Simulation summary

trigonal ordered Ga0.25Al0.75As(11-20) [P-3m1] (slab thickness = 9.3 Å) was studied in PBE, where its work function equals 5.10 eV.
Within r2SCAN+D3(BJ), a freestanding sheet of BiSbTe3 is found to have a calculated widest gap near the Fermi level of 0.983 eV and a calculated gap between filled and empty levels of 0.983 eV.